{"compound": "SnCSi6", "space_group": "R3m", "system": "neutral C vacancy, 32-atom cell", "method": "GFN1-xTB (tight binding)", "near-Fermi-level density of states (DOS, window half-width ≈ 0.4 eV) [states/eV per atom]": 0.260}